r2SCAN meta-GGA run on 2H-molybdenum disulphide, N_S–Cl_S center, 2H, expt. lattice constants, q = -1, Cs defect symmetry finished: interatomic distance d_N–Mo from the defect N, averaged over 3 adjacent Mo atoms = 1.985 Å, total spin magnetic moment = 1 Bohr magnetons